Calculated properties

Experiment gives HfO2 (monoclinic, P21/c) a formation enthalpy of -1117.6 kJ/mol, or -3.861 eV/atom (298 K, combustion calorimetry). With r²SCAN, we obtain for orthorhombic hafnium oxide (Pnma, No. 62) an energy of formation of -3.80 eV/atom.
Calculations on CrAsO4 (Cmmm) with r2SCAN+U yield a lead of parallel spins with both orders on one structure of -46.4 meV per magnetic atom, a change of the lead of parallel spins for each 1% more volume of 1.47 meV per magnetic atom, an excess volume of parallel spins over the opposed order of 0.17 %, a size of the moments with parallel spins over that in the opposed order of 1.01, a share of the antiparallel order's lead that 1% more volume takes away of 3.2 % and a lead of the antiparallel order, with both orders on one structure of 46 meV per magnetic atom.
With HSE06, we obtain for orthorhombic K₂PdO₂ (Immm, No. 71) an energy of formation of -1.05 eV/atom.
Calculations on cubic RbNaGeF₆ (F4̄3m, No. 216) with r2SCAN+rVV10 yield an energy of formation of -2.98 eV/atom.
Calculations on orthorhombic KMn₂GaO₆ (Cmcm, No. 63) with r2SCAN+U (remark: the magnetic order is undecided) yield a net moment of 0.60 μB/atom.
Calculations on orthorhombic V₃PtB₄ (Pmmm, No. 47) with PBE yield a shear modulus of 150.4 GPa and a Young's modulus of 379 GPa.
Calculations on Na3Fe2PdO6 (C2/m) with r2SCAN+U yield a calculated least direct gap of 1.38 eV.
With PBEsol, we obtain for tetragonal Th₃Si₂ (P4/mbm, No. 127) a logarithmic mean energy of the phonons that couple of 11.3 meV, a London penetration depth without defects of 73 nm, a coherence length without defects of 829 nm and a product of λ and the phonons' mean square energy of 103 meV².
Calculations on orthorhombic KCuHfSe₃ (Cmcm, No. 63) (gap: HSE06, wavelength: 589, thickness: 500) with an independent-particle absorption spectrum (r2SCAN+rVV10, shifted to HSE06's gap) yield a calculated height of the onset of absorption above the band gap of 0.08 eV, an absorption coefficient at 589 nm of 3.83 per μm, a limiting solar efficiency of a film 500 nm thick of 29.3 %, a refractive index at 589 nm of 3.15 and a birefringence at 589 nm of 0.759.
With r²SCAN, we obtain for tetragonal Cu₂BeO₃ (P4̄m2, No. 115) an energy of formation of -1.47 eV/atom.
With r²SCAN, we obtain for SrLaCuCoO5 (Pmm2) a largest atomic moment of 2.57 μB, a magnetisation of 0.00 T and a lead of parallel spins over the best other order of -109 meV per magnetic atom.
Calculations on monoclinic EuSiSe₃ (P2₁, No. 4) with r2SCAN+rVV10 yield an energy of formation of -1.19 eV/atom.
With r2SCAN+U, we obtain for orthorhombic BaVF₄ (Cmc2₁, No. 36) a volume of 15.5 Å³/atom.
With r2SCAN+U, we obtain for kosmochlor (NaCrSi₂O₆) an energy of formation of -2.83 eV/atom.
Calculations on orthorhombic VPdSi (Pnma, No. 62) with r²SCAN yield a calculated band gap of 0.00 eV.
Calculations on Tc3N2 (R-3m) with r²SCAN yield a bulk modulus of 370 GPa.